Simulation summary

compound & symmetry & case & theory & theoretical direct band gap [eV] \\
\hline
As3Ga2In4P3 & Cm & -2% [001] uniaxial strain & DFT-r2SCAN & 0.707 \\
InS & - & isolated sheet, ΔL/L_0 = +3.2% along the in-plane direction orthogonal to a shortest lattice vector, other dimensions clamped & DFT (LDA) & 1.733 \\